Calculated properties

According to r2SCAN, Ir1 La6 N1 Rh2 (R3) has a real dielectric function ε$_{1}$(633 nm) of 4.8 and an imaginary part of the dielectric function at 633 nm of 16.
According to r2SCAN+rVV10, Cl7 P1 (P$\bar{4}$2$_{1}$m) has an electron density-of-states effective mass of 2.5 m0, an effective density of states in the conduction band at 300 K of 9.9e+19 cm^-3, an energy distance from the lowest conduction band to the next of 0.12 eV, an effective mass of holes of 23 m0, a density-of-states mass m$_{d}$* for holes of 20 m0 and an effective valence band density of states (300 K) of 2.2e+21 cm^-3.
At the r2SCAN level, Au2 Ga2 Sr1 Y1 (P$\bar{3}$m1) shows a modulus of rigidity of 36.2 GPa, a Young's modulus of 92.4 GPa, a ν of 0.28, a calculated density of 8.57 g/cm^3, a bulk modulus under hydrostatic loading of 65.1 GPa and a universal elastic anisotropy index of 0.60.
At the r2SCAN level, Al1 Ga1 Mg4 Pd2 (P$\bar{6}$m2) shows a modulus of rigidity of 44.8 GPa, a Young's modulus of 113 GPa, a ν of 0.27, a calculated density of 4.69 g/cm^3, a bulk modulus under hydrostatic loading of 77.9 GPa and a universal elastic anisotropy index of 0.15.